DFT results

HfO2 (space group Pca21), Si on Hf's site next to Y on Hf's site, charge 0, spin 1/2, about C1 symmetry, nucleus: Hf with 7 O at 1.99 to 2.24 Å, 1.99 Å from the atom with the most spin by DD-PBE0 on HSE06 geometries (remark: a lower, rearranged state exists; the electron may be partly the host's own; the isotropic part lacks core polarization) -> Hf-177 isotropic HFCC -22.8 MHz, ¹⁷⁷Hf anisotropic hyperfine parameter b (A∥ = a + 2b) -0.64 MHz
HfZrO4 (space group Pc), Al on Zr's site next to La on Hf's site, polar orthorhombic phase, Hf and Zr in alternate (001) planes, charge -1, spin 1/2, about C1 symmetry, nucleus: Hf with 7 O at 2.05 to 2.27 Å, 2.11 Å from the atom with the most spin by PBEsol on HSE06 geometries (remark: this charge is never the stable one; the isotropic part lacks core polarization) -> Hf-177 isotropic HFCC -16.3 MHz, ¹⁷⁷Hf anisotropic hyperfine parameter b (A∥ = a + 2b) 0.40 MHz